Calculated properties

formula	case	theory	remark	quadrupole coupling C_Q of ¹⁷O [MHz]
amorphous In-Zn-O with In:Zn = 2:1	O atom (bonded to 3 In; 2.96 Å from the defect) at an O vacancy holding one H (charge +1; as H on metal; the missing O was bonded to 3 In; nearest metals In at 1.7 Å, In at 2.0 Å, In at 3.3 Å, Zn at 3.5 Å and In at 3.6 Å)	HSE06 on r2SCAN geometries	such values missed their lab check; a learned potential made the glass; includes a lasting rearrangement of the glass	4.76
amorphous In-Ga-O with In:Ga = 2:1	O atom (bonded to 3 In; 3.80 Å from the defect) at two interstitial H from a split H2 (charge 0; as one H on metal and a hydroxyl; the metals nearest to either H are In at 1.7 Å, Ga at 2.5 Å, In at 2.7 Å, In at 2.8 Å and In at 3.0 Å)	LAK on r2SCAN geometries	such values missed their lab check; a learned potential made the glass	2.56
amorphous Ga-Zn-O with Ga:Zn = 2:1	O atom (bonded to 2 Ga and 1 Zn; 2.87 Å from the defect) at an O vacancy (charge +2; the missing O was bonded to 2 Ga and 1 Zn; nearest metals Zn at 2.4 Å, Ga at 2.5 Å, Ga at 2.8 Å, Ga at 2.9 Å and Zn at 3.3 Å)	LAK on r2SCAN geometries	such values missed their lab check; a learned potential made the glass	5.37
amorphous In-Ga-Zn oxide (In:Ga:Zn = 2:3:1)	O atom (bonded to 1 In and 2 Ga; 2.43 Å from the defect) at interstitial H (charge -1; as H on metal; nearest metals Ga at 1.7 Å, In at 1.9 Å, Ga at 2.8 Å, Ga at 3.0 Å and Ga at 3.0 Å)	HSE06 on r2SCAN geometries	such values missed their lab check; a learned potential made the glass; usually not the lowest form at this charge	6.65